{"formula": "KVO2(SO4)", "sg": "P212121", "xc": "DFT (r2SCAN)", "remark": "signs depend on the cell's orientation", "electronic part of the linear electro-optic coefficient r63 [pm/V]": 0.31, "electronic part of the linear electro-optic coefficient r41 [pm/V]": 0.36, "electronic part of the linear electro-optic coefficient r52 [pm/V]": 0.30}
{"formula": "CdSiAsP", "sg": "I212121", "xc": "DFT (r2SCAN)", "remark": "signs depend on the cell's orientation", "electronic part of the linear electro-optic coefficient r63 [pm/V]": 3.53, "electronic part of the linear electro-optic coefficient r41 [pm/V]": 3.59, "electronic part of the linear electro-optic coefficient r52 [pm/V]": 3.61}
{"formula": "WTe2", "sg": "P-6m2", "xc": "r2SCAN and r2SCAN+rVV10", "remark": "signs depend on the cell's orientation", "electronic part of the linear electro-optic coefficient r22 [pm/V]": -0.10}
{"formula": "WOBr4", "sg": "I4", "xc": "r2SCAN and r2SCAN+rVV10", "remark": "signs depend on the cell's orientation", "electronic part of the linear electro-optic coefficient r33 [pm/V]": 3.08, "electronic part of the linear electro-optic coefficient r13 [pm/V]": 1.24, "electronic part of the linear electro-optic coefficient r51 [pm/V]": 1.50, "electronic part of the linear electro-optic coefficient r41 [pm/V]": 0.00}
{"formula": "GaAlTe2", "sg": "P-6m2", "xc": "r2SCAN and r2SCAN+rVV10", "remark": "signs depend on the cell's orientation", "electronic part of the linear electro-optic coefficient r22 [pm/V]": 2.28}
{"formula": "ordered GeSe0.5S0.5", "sg": "Pmc21", "xc": "r2SCAN and r2SCAN+rVV10", "remark": "signs depend on the cell's orientation", "electronic part of the linear electro-optic coefficient r33 [pm/V]": -1.53, "electronic part of the linear electro-optic coefficient r23 [pm/V]": 0.11, "electronic part of the linear electro-optic coefficient r42 [pm/V]": 0.10, "electronic part of the linear electro-optic coefficient r51 [pm/V]": 0.20, "electronic part of the linear electro-optic coefficient r13 [pm/V]": 0.19}
{"formula": "SrAu2SnSe4", "sg": "I222", "xc": "r2SCAN and r2SCAN+rVV10", "remark": "signs depend on the cell's orientation", "electronic part of the linear electro-optic coefficient r41 [pm/V]": 1.81, "electronic part of the linear electro-optic coefficient r52 [pm/V]": 1.25, "electronic part of the linear electro-optic coefficient r63 [pm/V]": 1.57}
{"formula": "chalcopyrite AgAlSe2", "sg": "I-42d", "xc": "DFT (r2SCAN)", "remark": "signs depend on the cell's orientation", "electronic part of the linear electro-optic coefficient r41 [pm/V]": -1.30, "electronic part of the linear electro-optic coefficient r63 [pm/V]": -1.23}
{"formula": "BaAgB3S6", "sg": "Cc", "xc": "DFT (r2SCAN)", "remark": "signs depend on the cell's orientation", "electronic part of the linear electro-optic coefficient r33 [pm/V]": -0.59, "electronic part of the linear electro-optic coefficient r11 [pm/V]": 2.38, "electronic part of the linear electro-optic coefficient r62 [pm/V]": -1.17, "electronic part of the linear electro-optic coefficient r21 [pm/V]": -1.13, "electronic part of the linear electro-optic coefficient r51 [pm/V]": 0.13, "electronic part of the linear electro-optic coefficient r23 [pm/V]": 0.23}
{"formula": "Li2CaGeO4", "sg": "I-42m", "xc": "DFT (r2SCAN)", "remark": "signs depend on the cell's orientation", "electronic part of the linear electro-optic coefficient r63 [pm/V]": 0.32, "electronic part of the linear electro-optic coefficient r41 [pm/V]": 0.31}
{"formula": "CsCdPO4", "sg": "P21", "xc": "DFT (r2SCAN)", "remark": "signs depend on the cell's orientation", "electronic part of the linear electro-optic coefficient r52 [pm/V]": 0.34, "electronic part of the linear electro-optic coefficient r41 [pm/V]": 0.33, "electronic part of the linear electro-optic coefficient r61 [pm/V]": -0.37, "electronic part of the linear electro-optic coefficient r22 [pm/V]": 0.58, "electronic part of the linear electro-optic coefficient r43 [pm/V]": -0.05, "electronic part of the linear electro-optic coefficient r63 [pm/V]": 0.33}
{"formula": "MgGaAlTe2Se2", "sg": "C2", "xc": "r2SCAN and r2SCAN+rVV10", "remark": "signs depend on the cell's orientation", "electronic part of the linear electro-optic coefficient r43 [pm/V]": 2.83, "electronic part of the linear electro-optic coefficient r61 [pm/V]": -3.35, "electronic part of the linear electro-optic coefficient r12 [pm/V]": -3.45, "electronic part of the linear electro-optic coefficient r32 [pm/V]": 2.84, "electronic part of the linear electro-optic coefficient r22 [pm/V]": -0.50, "electronic part of the linear electro-optic coefficient r52 [pm/V]": -0.23}
{"formula": "LuCuS2", "sg": "P3m1", "xc": "DFT (r2SCAN)", "remark": "signs depend on the cell's orientation", "electronic part of the linear electro-optic coefficient r33 [pm/V]": 3.33, "electronic part of the linear electro-optic coefficient r22 [pm/V]": -0.16, "electronic part of the linear electro-optic coefficient r51 [pm/V]": -0.65, "electronic part of the linear electro-optic coefficient r13 [pm/V]": -0.63}
{"formula": "Cd2ZnTe3", "sg": "Cc", "xc": "r2SCAN and r2SCAN+rVV10", "remark": "signs depend on the cell's orientation", "electronic part of the linear electro-optic coefficient r33 [pm/V]": -5.02, "electronic part of the linear electro-optic coefficient r11 [pm/V]": 3.62, "electronic part of the linear electro-optic coefficient r21 [pm/V]": -3.56, "electronic part of the linear electro-optic coefficient r62 [pm/V]": -3.58, "electronic part of the linear electro-optic coefficient r23 [pm/V]": 2.53, "electronic part of the linear electro-optic coefficient r42 [pm/V]": 2.57}
{"formula": "chalcopyrite BeSiAs2", "xc": "DFT (r2SCAN)", "remark": "signs depend on the cell's orientation", "electronic part of the linear electro-optic coefficient r63 [pm/V]": -1.18, "electronic part of the linear electro-optic coefficient r41 [pm/V]": -1.17}
{"formula": "LaNb7O19", "sg": "P321", "xc": "DFT (r2SCAN)", "remark": "signs depend on the cell's orientation", "electronic part of the linear electro-optic coefficient r11 [pm/V]": -0.13, "electronic part of the linear electro-optic coefficient r41 [pm/V]": 0.00}
{"formula": "Ba2CaBi2", "sg": "Cmc21", "xc": "r2SCAN and r2SCAN+rVV10", "remark": "signs depend on the cell's orientation", "electronic part of the linear electro-optic coefficient r23 [pm/V]": 1.90, "electronic part of the linear electro-optic coefficient r42 [pm/V]": 1.85, "electronic part of the linear electro-optic coefficient r33 [pm/V]": -1.08, "electronic part of the linear electro-optic coefficient r13 [pm/V]": -0.02, "electronic part of the linear electro-optic coefficient r51 [pm/V]": -0.02}
{"formula": "CuZn3InS5", "sg": "P1", "xc": "DFT (r2SCAN)", "remark": "signs depend on the cell's orientation", "electronic part of the linear electro-optic coefficient r11 [pm/V]": -0.70, "electronic part of the linear electro-optic coefficient r21 [pm/V]": 0.07, "electronic part of the linear electro-optic coefficient r31 [pm/V]": 0.11, "electronic part of the linear electro-optic coefficient r42 [pm/V]": 0.66, "electronic part of the linear electro-optic coefficient r53 [pm/V]": 0.11, "electronic part of the linear electro-optic coefficient r23 [pm/V]": 0.66}
{"formula": "Mo3Se2S4", "sg": "P3m1", "xc": "r2SCAN and r2SCAN+rVV10", "remark": "signs depend on the cell's orientation", "electronic part of the linear electro-optic coefficient r33 [pm/V]": 1.17, "electronic part of the linear electro-optic coefficient r51 [pm/V]": -0.18, "electronic part of the linear electro-optic coefficient r13 [pm/V]": -0.07, "electronic part of the linear electro-optic coefficient r22 [pm/V]": -0.04}
{"formula": "Hf2TiPt4Sb4", "sg": "I-42m", "xc": "DFT (r2SCAN)", "remark": "signs depend on the cell's orientation", "electronic part of the linear electro-optic coefficient r41 [pm/V]": 2.21, "electronic part of the linear electro-optic coefficient r63 [pm/V]": 2.10}
{"formula": "Cu3TaTeSe2S", "sg": "Cm", "xc": "DFT (r2SCAN)", "remark": "signs depend on the cell's orientation", "electronic part of the linear electro-optic coefficient r13 [pm/V]": 1.05, "electronic part of the linear electro-optic coefficient r51 [pm/V]": 1.04, "electronic part of the linear electro-optic coefficient r21 [pm/V]": -0.79, "electronic part of the linear electro-optic coefficient r23 [pm/V]": -0.86, "electronic part of the linear electro-optic coefficient r42 [pm/V]": -0.83, "electronic part of the linear electro-optic coefficient r62 [pm/V]": -0.78}
{"formula": "Zn2GeSiP4", "sg": "I-4", "xc": "DFT (r2SCAN)", "remark": "signs depend on the cell's orientation", "electronic part of the linear electro-optic coefficient r63 [pm/V]": -2.70, "electronic part of the linear electro-optic coefficient r41 [pm/V]": -2.65, "electronic part of the linear electro-optic coefficient r51 [pm/V]": 0.28, "electronic part of the linear electro-optic coefficient r13 [pm/V]": 0.29}
{"formula": "Ag4CdSi2S7", "sg": "Cc", "xc": "DFT (r2SCAN)", "remark": "signs depend on the cell's orientation", "electronic part of the linear electro-optic coefficient r33 [pm/V]": 1.68, "electronic part of the linear electro-optic coefficient r13 [pm/V]": -0.88, "electronic part of the linear electro-optic coefficient r51 [pm/V]": -0.82, "electronic part of the linear electro-optic coefficient r21 [pm/V]": 0.92, "electronic part of the linear electro-optic coefficient r62 [pm/V]": 0.89, "electronic part of the linear electro-optic coefficient r42 [pm/V]": 0.02}
{"formula": "sillenite-type Bi12GeO20", "xc": "DFT (r2SCAN)", "remark": "signs depend on the cell's orientation", "electronic part of the linear electro-optic coefficient r41 [pm/V]": -0.54}
{"formula": "tetragonal ZnP2", "xc": "DFT (r2SCAN)", "remark": "signs depend on the cell's orientation", "electronic part of the linear electro-optic coefficient r41 [pm/V]": 0.00}
{"formula": "SrGeOS2", "sg": "P212121", "xc": "DFT (r2SCAN)", "remark": "signs depend on the cell's orientation", "electronic part of the linear electro-optic coefficient r63 [pm/V]": 0.21, "electronic part of the linear electro-optic coefficient r41 [pm/V]": 0.19, "electronic part of the linear electro-optic coefficient r52 [pm/V]": 0.21}
{"formula": "Rb2HgSnTe4", "sg": "I-42m", "xc": "r2SCAN and r2SCAN+rVV10", "remark": "signs depend on the cell's orientation", "electronic part of the linear electro-optic coefficient r41 [pm/V]": 5.57, "electronic part of the linear electro-optic coefficient r63 [pm/V]": 8.40}
{"formula": "Sr2MgBi2", "sg": "Cmc21", "xc": "r2SCAN and r2SCAN+rVV10", "remark": "signs depend on the cell's orientation", "electronic part of the linear electro-optic coefficient r23 [pm/V]": 0.88, "electronic part of the linear electro-optic coefficient r42 [pm/V]": 0.87, "electronic part of the linear electro-optic coefficient r33 [pm/V]": 1.04, "electronic part of the linear electro-optic coefficient r13 [pm/V]": -0.27, "electronic part of the linear electro-optic coefficient r51 [pm/V]": -0.28}
{"formula": "TeO2", "sg": "Ima2", "xc": "DFT (r2SCAN)", "remark": "signs depend on the cell's orientation", "electronic part of the linear electro-optic coefficient r51 [pm/V]": 1.88, "electronic part of the linear electro-optic coefficient r33 [pm/V]": -0.14, "electronic part of the linear electro-optic coefficient r23 [pm/V]": -0.28, "electronic part of the linear electro-optic coefficient r13 [pm/V]": 1.31, "electronic part of the linear electro-optic coefficient r42 [pm/V]": -0.36}
{"formula": "MgSnAsP", "sg": "Cc", "xc": "r2SCAN and r2SCAN+rVV10", "remark": "signs depend on the cell's orientation", "electronic part of the linear electro-optic coefficient r23 [pm/V]": -4.10, "electronic part of the linear electro-optic coefficient r13 [pm/V]": 4.04, "electronic part of the linear electro-optic coefficient r42 [pm/V]": -3.81, "electronic part of the linear electro-optic coefficient r51 [pm/V]": 3.74, "electronic part of the linear electro-optic coefficient r53 [pm/V]": 0.25, "electronic part of the linear electro-optic coefficient r21 [pm/V]": 0.29}
{"formula": "SbBO3", "sg": "Cc", "xc": "r2SCAN and r2SCAN+rVV10", "remark": "signs depend on the cell's orientation", "electronic part of the linear electro-optic coefficient r33 [pm/V]": -2.40, "electronic part of the linear electro-optic coefficient r51 [pm/V]": -1.01, "electronic part of the linear electro-optic coefficient r13 [pm/V]": -0.87, "electronic part of the linear electro-optic coefficient r23 [pm/V]": -0.32, "electronic part of the linear electro-optic coefficient r42 [pm/V]": -0.37, "electronic part of the linear electro-optic coefficient r21 [pm/V]": -1.02}
{"formula": "Zn4TeSe2S", "sg": "I-42m", "xc": "DFT (r2SCAN)", "remark": "signs depend on the cell's orientation", "electronic part of the linear electro-optic coefficient r63 [pm/V]": -2.26, "electronic part of the linear electro-optic coefficient r41 [pm/V]": -2.24}